Simulation summary

At the N12-SX level, a triclinic Na3LiWO5(001) slab in P-1 (14.1 Å thin film) shows a valence band maximum below the vacuum level of 5.72 eV.
At the optB88-vdW level, a monoclinic In5P3As2(100) slab in C2 (18.8 Å thin film) shows a valence band maximum below the vacuum level of 4.46 eV.
At the BEEF-vdW level, a tetragonal Na2InGaSe4(100) slab in I-4 (6.7 Å thin film) shows a valence band maximum below the vacuum level of 5.56 eV.
At the SOGGA level, a monoclinic MgLu2TiO6(010) slab in P21/c (5.5 Å thin film) shows a valence band maximum below the vacuum level of 5.71 eV.
According to BLYP+D3, a tetragonal NaMg2AlSe4(100) slab in I-42m (9.4 Å thin film) has a valence band maximum below the vacuum level of 5.02 eV.
According to r²SCAN, an orthorhombic MgCu2SnSe4(110) slab in Pmn21 (10.6 Å thin film) has a valence band maximum below the vacuum level of 4.96 eV.
According to r²SCAN, the (100) surface of Be2Y2SiO7 in P-421m (10.9 Å film) has a valence band maximum below the vacuum level of 6.00 eV.
At the HISS level, an orthorhombic ScInN2(010) slab in Pmc21 (6.1 Å thin film) shows a valence band maximum below the vacuum level of 6.12 eV.
According to LDA, a rhombohedral InGaF6(11-20) slab in R-3 (10.3 Å thin film) has a valence band maximum below the vacuum level of 10.05 eV.
According to r²SCAN, an orthorhombic GaAlN2(010) slab in Pna21 (9.4 Å thin film) has a valence band maximum below the vacuum level of 6.03 eV.
According to N12, a trigonal HgZn3Se4(11-20) slab in P3m1 (6.1 Å thin film) has a valence band maximum below the vacuum level of 5.58 eV.
At the r²SCAN level, a sheet of AcFBrI (remark: doubtful) shows a valence band maximum below the vacuum level of 7.00 eV.
At the GGA-PBEsol level, the (010) surface of Ba3In2Bi4 in C2/m (7.4 Å film) shows a valence band maximum below the vacuum level of 3.46 eV.
According to GGA-PBEsol, the (001) surface of InGa2AlO6 in C2/c (5.2 Å film) has a valence band maximum below the vacuum level of 7.00 eV.
According to HSE06, a monoclinic Sn6SSe5(010) slab in C2/m (12.6 Å thin film) has a valence band maximum below the vacuum level of 4.78 eV.
According to r²SCAN+rVV10, a trigonal HgZn2Se2Te(11-20) slab in P3m1 (6.3 Å thin film) has a valence band maximum below the vacuum level of 5.66 eV.
According to HSE06, the (110) surface of LaPSe in Pnma (10.3 Å film) has a valence band maximum below the vacuum level of 4.14 eV.
At the HSE06 level, the (11-20) surface of K2AgCoH6 in P-3m1 (11.2 Å film) shows a valence band maximum below the vacuum level of 4.85 eV.
According to MS-PBEl, a nanosheet of rhombohedral Na2ZrCl6 in R-3 (1L) has a valence band maximum below the vacuum level of 8.35 eV.
According to r²SCAN+rVV10, a nanosheet of monoclinic Ge2ZrF8 in C2/m (1L) has a valence band maximum below the vacuum level of 7.30 eV.
At the LDA level, a monoclinic SrSnS2(010) slab in Cm (5.9 Å thin film) shows a valence band maximum below the vacuum level of 4.19 eV.
According to LDA, a sheet of ScAgP2Se6 in P-31c (2 layers) has a valence band maximum below the vacuum level of 5.76 eV.
According to SOGGA, a cubic Ba2MgSeO6(110) slab in Fm-3m (5.6 Å thin film) has a valence band maximum below the vacuum level of 5.07 eV.
At the r²SCAN+rVV10 level, a nanosheet of monoclinic Hf2Zr3S7Se3 in Cm (2 ML) shows a valence band maximum below the vacuum level of 6.27 eV.
At the BEEF-vdW level, a monoclinic Na2Li2HfO4(001) slab in C2/m (18.4 Å thin film) shows a valence band maximum below the vacuum level of 4.49 eV.
According to GGA-PBEsol, a monoclinic CuGaOS(001) slab in P21/c (8.8 Å thin film) has a valence band maximum below the vacuum level of 5.21 eV.
According to r²SCAN, a monoclinic KAsF6(010) slab in C2/m (3.8 Å thin film) has a valence band maximum below the vacuum level of 9.90 eV.
At the HSE06 level, the (100) surface of Ga2BN2P in Imm2 (8.0 Å film) shows a valence band maximum below the vacuum level of 5.88 eV.
According to HSE06+D3, a nanosheet of monoclinic Sn2Ge2S3Se5 in Pm (2 ML) (remark: doubtful) has a valence band maximum below the vacuum level of 6.60 eV.
At the MS0 level, an orthorhombic Cu2SiS3(100) slab in Imm2 (10.9 Å thin film) shows a valence band maximum below the vacuum level of 5.31 eV.
According to GGA-PBEsol, a monoclinic Cu2HgSiSSe3(010) slab in Cm (12.0 Å thin film) has a valence band maximum below the vacuum level of 5.41 eV.
At the GGA-PBEsol level, the (100) surface of CsBr2 in I4/mmm (12.2 Å film) shows a valence band maximum below the vacuum level of 5.07 eV.